Calculated properties

crystal, symmetry, system, functional, result
SrPd₂Bi, R-3m, "Mg substituting for Bi (Mg_Bi), site fraction 1/8", PET-OMat-S (machine-learned potential), substitution energy -0.10 eV
Si₂CN₄, Aea2, "Pt substituting for Si (Pt_Si), x_Pt = 12.5%", HSE06, lattice constant a 5.499 Å; lattice constant b 13.65 Å; lattice constant c 4.882 Å; mean distance from the doped site to its 4 nearest neighbours 2.005 Å